Computed values

- orthorhombic TaAu3S2Te2 (space group Cmm2): DFT (LDA) electron effective mass 0.25 mₑ
- trigonal Sn2Zr2S7Se (space group P3m1), at 0.5 GPa: r2SCAN+D3(BJ) electron effective mass 0.63 mₑ
- orthorhombic TaSb2VO10 (space group Amm2), +1.5% biaxial strain in the (010) plane: DFT-PBEsol (remark: doubtful: the differences between the cells may be largely numerical noise or rounding) electron effective mass 0.46 mₑ
- trigonal MoW3S2Se6 (space group P3m1), +1.6% biaxial strain in the (0001) plane, other dimensions held: GLLB-SC electron effective mass 0.66 mₑ